According to DFT-r2SCAN, TiNbCu2(001) surface (space group P2/m, No. 10) (film 8.8 angstroms in thickness) has a computed energy band gap of 0.00 eV.